DFT results

rVV10 predicts that CO2 [Pbcn] (at 1.5 GPa) has a lowest optical-branch frequency at the BZ center (negative for an imaginary mode) of -32.02 cm-1.
GGA-PBEsol gives hexagonal MgB₂ a lowest optical-branch frequency at the BZ center (negative for an imaginary mode) of 339.2 cm-1.
MACE-MPA-0+D3(BJ) (machine-learned potential) gives ZnAl2ZrN4 [Pm] a lowest optical-branch frequency at the BZ center (negative for an imaginary mode) of 115.4 cm-1.
GGA-PBEsol gives GaAlPAs [P3m1] (+3% biaxial strain in the (0001) plane) a lowest optical-branch frequency at the BZ center (negative for an imaginary mode) of 78.10 cm-1.
PET-OMat-S (machine-learned potential) gives CdGe₃C₂ [P3m1] a lowest optical-branch frequency at the BZ center (negative for an imaginary mode) of 68.41 cm-1.
PET-OMat-S (machine-learned potential) predicts that Ti4CoGa3 [Pmm2] has a lowest optical-branch frequency at the BZ center (negative for an imaginary mode) of 59.20 cm-1.
MACE-MPA-0+D3(BJ) (machine-learned potential) predicts that SrCu₂GeSe₄ [P3₂21] has a lowest optical-branch frequency at the BZ center (negative for an imaginary mode) of 28.88 cm-1.
SevenNet-0+D3(BJ) (machine-learned potential) predicts that ordered Cd₀.₂₅Zn₀.₇₅O [R3̄m] has a lowest optical-branch frequency at the BZ center (negative for an imaginary mode) of 72.27 cm-1.
PET-MAD-S 1.6 (machine-learned potential) gives Zn₆SnSiNF [F4̄3m] a lowest optical-branch frequency at the BZ center (negative for an imaginary mode) of -157.1 cm-1.
MACE-MPA-0 (machine-learned potential) predicts that Fe₃Co₂Ni [P3̄m1] has a lowest optical-branch frequency at the BZ center (negative for an imaginary mode) of 129.9 cm-1.
SevenNet-0 (machine-learned potential) gives Ni₇AuSn₈ [P3̄m1] a lowest optical-branch frequency at the BZ center (negative for an imaginary mode) of 30.44 cm-1.
GGA-PBEsol predicts that Nb₄Au₃ [P6/mmm] has a lowest optical-branch frequency at the BZ center (negative for an imaginary mode) of 34.28 cm-1.
GGA-PBEsol predicts that La2Ir4GaSi3 [P-4m2] has a lowest optical-branch frequency at the BZ center (negative for an imaginary mode) of 68.26 cm-1.
revTPSS gives NbCoNiAl [F4̄3m] (remark: doubtful: the cell isn't fully relaxed) a lowest optical-branch frequency at the BZ center (negative for an imaginary mode) of 153.6 cm-1.
MACE-MPA-0 (machine-learned potential) predicts that Ca₂Ag₂ZnNi₇ [Pm] has a lowest optical-branch frequency at the BZ center (negative for an imaginary mode) of 81.24 cm-1.
MACE-MPA-0 (machine-learned potential) gives Sr₂HfNbSe₆ [P4/mmm] a lowest optical-branch frequency at the BZ center (negative for an imaginary mode) of -65.77 cm-1.
GGA-PBEsol gives YRu2Zn3 [P6/mmm] a lowest optical-branch frequency at the BZ center (negative for an imaginary mode) of 84.41 cm-1.
r²SCAN predicts that ordered Ta₀.₅Nb₀.₅As [Imm2] (+2.4% biaxial strain in the (001) plane, other dimensions held) has a lowest optical-branch frequency at the BZ center (negative for an imaginary mode) of 124.1 cm-1.
PET-OMAD-S (machine-learned potential) predicts that a sheet of Ge2SeTe (-1.5% biaxial strain in its plane) has a lowest optical-branch frequency at the BZ center (negative for an imaginary mode) of 63.00 cm-1.
PET-OMat-S (machine-learned potential) gives TaCo₃Si₅ [I4̄m2] a lowest optical-branch frequency at the BZ center (negative for an imaginary mode) of 101.8 cm-1.
rVV10 predicts that C₁₀H₂I₂O₂S₂ [C2/c] has a lowest optical-branch frequency at the BZ center (negative for an imaginary mode) of 22.40 cm-1.
GGA-PBEsol gives Sr2Ag2MgO2Se2 [I4/mmm] a lowest optical-branch frequency at the BZ center (negative for an imaginary mode) of 50.32 cm-1.
rigid-ion Morse (force field) predicts that BaMg₂Si₂O₇ [C2/c] has a lowest optical-branch frequency at the BZ center (negative for an imaginary mode) of 57.24 cm-1.
MACE-MPA-0 (machine-learned potential) gives Y₂PtZnO₆ [R3̄] a lowest optical-branch frequency at the BZ center (negative for an imaginary mode) of 129.2 cm-1.
PET-OMAD-S (machine-learned potential) gives La3Au2 [P4/mbm] a lowest optical-branch frequency at the BZ center (negative for an imaginary mode) of -32.64 cm-1.
DFT-LDA gives MgCdS2 [P3m1] a lowest optical-branch frequency at the BZ center (negative for an imaginary mode) of 57.62 cm-1.
EAM (force field) predicts that Ni₂Co₅Cu [Cmmm] has a lowest optical-branch frequency at the BZ center (negative for an imaginary mode) of 125.0 cm-1.
r2SCAN+D3(BJ) predicts that Cl [Cmce] (at 1.5 GPa) has a lowest optical-branch frequency at the BZ center (negative for an imaginary mode) of 58.10 cm-1.
PET-MAD-S 1.6+D3(BJ) (machine-learned potential) gives CH₄ [I4̄3m] (at 1 GPa) a lowest optical-branch frequency at the BZ center (negative for an imaginary mode) of 204.5 cm-1.
PET-OMat-S (machine-learned potential) gives MgHg2ZnS4 [R3m] a lowest optical-branch frequency at the BZ center (negative for an imaginary mode) of 24.04 cm-1.
GGA-PBEsol predicts that Ba3Ag2Bi4 [C2/m] has a lowest optical-branch frequency at the BZ center (negative for an imaginary mode) of 23.65 cm-1.
r²SCAN gives LuAgOSe [P4/nmm] a lowest optical-branch frequency at the BZ center (negative for an imaginary mode) of 31.10 cm-1.